Calculated properties

MACE-MPA-0 (machine-learned potential) run on AlCuRh2 in P2/m finished: Voigt–Reuss–Hill shear modulus = 78.44 GPa, Hill-averaged Young's modulus = 205.7 GPa, Hill-averaged Poisson ratio = 0.311, polycrystalline P-wave velocity = 5.626 km/s, shear sound speed (polycrystalline) = 2.947 km/s, Debye temperature from elastic constants = 410.9 K
PET-OMAD-S (machine-learned potential) run on CsRb3Sn2Zn2 in Pm finished: Voigt–Reuss–Hill shear modulus = 6.39 GPa, Hill-averaged Young's modulus = 16.40 GPa, Hill-averaged Poisson ratio = 0.283, polycrystalline P-wave velocity = 2.296 km/s, shear sound speed (polycrystalline) = 1.262 km/s, Debye temperature from elastic constants = 123.3 K